DFT results

Calculations on one impact of a neutral 6.8 eV Xe atom on adsorbate-free Pt(111) (polar angle of incidence 45°, impact parameters of 0.92 Å and 1.05 Å with respect to two first-layer Pt atoms, surface temperature 0 K) with r2SCAN molecular dynamics (remark: one trajectory, not a mean) yield a final E_k(remaining atoms) at t = 375 fs of 1.49 eV, an increase in potential energy at the end of the 375 fs run of 1.32 eV and an energy extracted by the damping forces emulating the rest of the solid over the whole 375 fs run of 0.61 eV.
Calculations on one impact of a neutral 12 eV H atom on clean Si(100)-p(2×2) with buckled dimers (incident along the normal, aimed at a point 0.1 Å from the middle of the widest gap between the top atoms, on a line that passes 2.00 Å from Si 1.4 Å below the top and 0.10 Å from Si 2.7 Å below the top, slab at 0 K) with r2SCAN molecular dynamics (remark: one trajectory, not a mean) yield a final E_k(remaining atoms) at t = 81 fs of 0.92 eV, an increase in potential energy at the end of the 81 fs run of 0.85 eV and an energy extracted by the damping forces emulating the rest of the solid over the whole 81 fs run of 0.01 eV.
Calculations on one impact of a neutral 15 eV He atom on adsorbate-free W(100) (incident along the normal, on a line that passes 1.87 Å from W at the top and 1.94 Å from W at the top, slab at 0 K) with r2SCAN molecular dynamics (remark: one trajectory, not a mean) yield a final E_k(remaining atoms) at t = 97 fs of 0.66 eV, an increase in potential energy at the end of the 97 fs run of 0.55 eV and an energy extracted by the damping forces emulating the rest of the solid over the whole 97 fs run of 0.01 eV.
With r2SCAN molecular dynamics, we obtain for one impact of a neutral 35 eV Ar atom on bare monoclinic HfO2(-111) (incident along the normal, on a line that passes 0.80 Å from O 1.2 Å below the top and 1.59 Å from Hf 1.2 Å below the top, slab at 0 K) (remark: one trajectory, not a mean) a final E_k(remaining atoms) at t = 371 fs of 9.95 eV, an increase in potential energy at the end of the 371 fs run of 12.34 eV and an energy extracted by the damping forces emulating the rest of the solid over the whole 371 fs run of 10.74 eV.
Calculations on one impact of a neutral 14 eV Ar atom on graphite (0001) substrate (polar angle of incidence 60°, impact parameters of 1.38 Å and 1.31 Å with respect to two first-layer C atoms, surface temperature 0 K) with r2SCAN molecular dynamics (remark: one trajectory, not a mean) yield a final E_k(remaining atoms) at t = 201 fs of 2.08 eV, an increase in potential energy at the end of the 201 fs run of 1.69 eV and an energy extracted by the damping forces emulating the rest of the solid over the whole 201 fs run of 0.95 eV.